Computed values

| Crystal | Symmetry | System | Functional | Result | experimental value |
|---|---|---|---|---|---|
| LiCa3Mg5P5S | P3m1 | - | G0W0 from r2SCAN | calculated G0W0 band gap to which the spectrum is shifted 2.68 eV; calculated G0W0 band gap 2.68 eV | - |
| LiLuMg18Se16S4 | P3m1 | gap: G0W0, wavelength: 490, thickness: 500 | G0W0 from r2SCAN | calculated G0W0 band gap to which the spectrum is shifted 1.67 eV | - |
| InGa3As4 | P-43m | - | G0W0 from r2SCAN | calculated G0W0 band gap to which the spectrum is shifted 1.04 eV; calculated G0W0 band gap 1.04 eV | In0.25Ga0.75As (alloy, F-43m): band gap 1.18 eV (film, strained on GaAs, optical measurement) |
| Sn13O24 | P42/m | gap: G0W0, wavelength: 589, thickness: 500 | G0W0 from r2SCAN | calculated G0W0 band gap to which the spectrum is shifted 1.46 eV; calculated G0W0 band gap 1.46 eV | - |